First-principles data

compound  space group  functional  film's extinction coefficient k at 365 nm  film's refractive index n at 365 nm
V<sub>3</sub>Bi<sub>2</sub>Ca<sub>3</sub>O<sub>14</sub>  No. 2  r2SCAN, with independent particles  0.13  2.49
HgHo<sub>6</sub>S<sub>4</sub>  No. 63  r2SCAN, with independent particles  1.49  1.76